* Sb₂S₂Te, atomically thin sheet, two layers, parallel, S over Sb: DFT (LDA) ionization energy 6.07 eV
* Te₂Se, atomically thin sheet, two layers, parallel, Te over Te: rVV10 (remark: doubtful: a label or description may not fit the structure that was computed) ionization energy 5.92 eV
* Ag2BrI, sheet, two layers, parallel, I over a hollow: rev-vdW-DF2 (remark: doubtful) ionization energy 6.25 eV
* PbAt2, sheet: r2SCAN+rVV10+SOC ionization energy 5.39 eV
* GaAlSeS, atomically thin sheet, two layers, parallel, Se over S: HSE06+D3 (remark: doubtful) ionization energy 5.52 eV
* SnAt₂, atomically thin sheet, two layers, parallel, At over At: MGGAC ionization energy 5.56 eV
* HfSSe, atomically thin sheet, two layers, parallel, Se over S: DFT (LDA) (remark: doubtful) ionization energy 5.71 eV
* PbZnSeTe, sheet, two layers, turned 180°, Se over a hollow: r2SCAN+D3(BJ) (remark: doubtful) ionization energy 5.58 eV
* Ga₂TeSe, atomically thin sheet, two layers, turned 180°, Se over Ga: DFT-r2SCAN (remark: doubtful) ionization energy 5.03 eV
* CrSCl (chromium sulfide chloride), atomically thin sheet: LAK (remark: doubtful) ionization energy 7.20 eV
* Sb₂SSe₂, atomically thin sheet, two layers, turned 180°, Se over S: r2SCAN+D4 ionization energy 5.35 eV
* GaSe (gallium selenide), atomically thin sheet, two layers, parallel, Se over a deeper Se: r2SCAN+D3(BJ) ionization energy 5.65 eV